DFT results

According to DFT-r2SCAN, Hf0.25Zr0.75O2 (polar orthorhombic Pca2₁) doped with Sc on 12.5% of the cation sublattice and charge-balanced by vacancies on 3.12% of O sites (0 GPa, Zr21Hf7Sc4O62 quasirandom supercell, single configuration, single domain, 1-axis on the long axis, 3-axis on the polarization vector as defined from cubic fluorite) (remark: not checked against measurements) has a piezoelectric constant e31 of -0.03 C/m², a piezoelectric constant e32 of -1.50 C/m², a piezoelectric constant e15 of 0.01 C/m² and a piezoelectric constant e24 of 0.74 C/m². According to r2SCAN+rVV10, Hf0.5Zr0.5O2 (polar orthorhombic Pca2₁) doped with Ag on 6.25% of the cation sublattice and charge-balanced by vacancies on 4.69% of O sites (0 GPa, Hf15Zr15Ag2O61 quasirandom supercell, single configuration, single domain, 1-axis on the long axis, 3-axis on the polarization vector as defined from cubic fluorite) (remark: not checked against measurements) has a piezoelectric constant e31 of 0.39 C/m², a piezoelectric constant e32 of -1.37 C/m², a piezoelectric constant e15 of 0.22 C/m² and a piezoelectric constant e24 of 0.85 C/m².